Formula	Symmetry	Case	Functional	Remark	Result	experiment
Ca2Pt4AgSb3	P-4m2, tetragonal	-	r2SCAN	-	ρ 10.08 g/cm3; average nearest-neighbor distance ⟨dNN⟩ 2.769 Å; a 4.559 Å; lattice parameter c 10.57 Å; mean first-shell distance ⟨R⟩ for the Pt site 2.649 Å	-
LiAlSe2	Aem2, orthorhombic	-	PBEsol	-	cell volume per atom 23 Å³ per atom	-
Ba3IrO6	Fm-3m	-	r²SCAN-L	-	cell volume per atom 17 Å³ per atom	-
Rb2ScSbS4	P2/m, monoclinic	-	HSE06	-	computed band gap 2.1 eV	-
As4SeS2	R-3m, rhombohedral	-	r²SCAN+rVV10	-	ρ 4.837 g/cm3; average nearest-neighbor distance ⟨dNN⟩ 2.544 Å; a 3.679 Å; lattice parameter c 38.91 Å; mean first-shell distance ⟨R⟩ for the As site 2.595 Å	-
CoPt2In3	P-3m1, trigonal	-	r2SCAN	doubtful: the cell is unstable against strain in DFT	bulk modulus B 128 GPa	-
CsAgCdS2	P2/c	-	PBEsol	doubtful: it relaxed to a cell whose proportions differ from the given one's by over 8%	conduction-band effective mass 0.34 mₑ	-
AgCu3Al3	I4mm, tetragonal	-	MS-PBEl	-	density of states N(E) averaged over approximately EF ± 0.2 eV 0.199 states/eV per atom	-
BaCuBiS3	P21/m	+1.5% uniaxial strain along [010], other dimensions held	r2SCAN	-	computed minimum direct band gap 1.059 eV	-
SnZnSSe	P63mc	on the lattice of HgZnSSe	LDA	-	density of states N(E) averaged over approximately EF ± 0.2 eV 0.054 states/eV per atom	-
MgTiO3	Cmcm, orthorhombic	-	HSE06	-	computed minimum direct band gap 3.701 eV	MgTiO3 (geikielite, R-3): band gap = 3.7 eV
TiNb2Mo3	Cmmm, orthorhombic	-0.75% biaxial strain in the (010) plane	PET-MAD-S 1.6 (machine-learned potential)	-	cell volume per atom 17 Å³ per atom	-
YScCO	R-3m	-	SevenNet-0 (machine-learned potential)	-	enthalpy of formation -1.9 eV/atom	-
TiWNiAl5	P2, monoclinic	+1.5% uniaxial strain along [010]	r2SCAN	-	cell volume per atom 15 Å³ per atom	-
MgLaNi2Al2	P-3m1, trigonal	-	HSE06	-	density of states N(E) averaged over approximately EF ± 0.2 eV 0.453 states/eV per atom	-
BiSeBr	P3m1	-	vdW-DF3-opt2	-	cell volume per atom 31 Å³ per atom	-
Ti3V3Ge5	C2/m, monoclinic	-	PBE	-	enthalpy of formation -0.5 eV/atom	-
Pb4SrTe5	R-3m	+1.6% biaxial strain in the (0001) plane	SCAN	-	computed minimum direct band gap 1.173 eV	-
MgTa2O6	P42/mnm, tetragonal	-1.5% biaxial strain in the (001) plane	HSE06	-	relative change in the (001) interplanar spacing 0.956 %	-
Mg5PdIn2	I4/mmm, tetragonal	-1% biaxial strain in the (001) plane	r2SCAN	-	strain energy 1.033 meV/atom; mean in-plane stress σ∥ (positive = tensile) -0.881 GPa	-
RuN4	P-1	-	r²SCAN+D3(BJ)	-	cell volume per atom 8 Å³ per atom	-
C6Al2Cl10N2S4	P-1, triclinic	-	PBEsol+D3(BJ)	-	computed band gap 0.8 eV	-
Sc4Ir3Pd	Cmmm, orthorhombic	-	LDA	doubtful: it includes the strain energy of another functional's geometry	enthalpy of formation -1.0 eV/atom	-
Hf4SiC5	R3m, rhombohedral	-	LAK	-	density of states N(E) averaged over approximately EF ± 0.2 eV 0.493 states/eV per atom	-
SrMgSb	I4/mmm	-	r2SCAN	-	enthalpy of formation -0.9 eV/atom	-
Ba2Bi2O7	C2/m, monoclinic	-2.4% biaxial strain in the (010) plane	r2SCAN	-	strain energy 4.480 meV/atom; mean in-plane stress σ∥ (positive = tensile) -1.262 GPa	-
Y3Hg4Al2	C2/m, monoclinic	-	LDA	-	computed band gap 0.0 eV	-
MgBeMn2Te4	R3m	-	r2SCAN	not the ground state	enthalpy of formation -0.6 eV/atom	-
TiWS2Se2	P-3m1, trigonal	-0.5% biaxial strain in the (0001) plane	OFR2	-	computed band gap 0.0 eV	-
TiTa4Re5	P4/mmm, tetragonal	-	PET-OMat-S (machine-learned potential)	-	bulk modulus B 264 GPa	-
TaW3S7Te	P3m1, trigonal	-	r2SCAN	-	density of states N(E) averaged over approximately EF ± 0.4 eV 0.202 states/eV per atom	-
ZrV3C2N2	P-6m2, hexagonal	-	PBEsol+DMFT	-	largest screened d-shell local moment in the paramagnetic phase 0.441 Bohr magnetons; highest instantaneous on-site magnetic moment of the d electrons 1.757 Bohr magnetons; quasiparticle mass enhancement 1/Z 1.423	-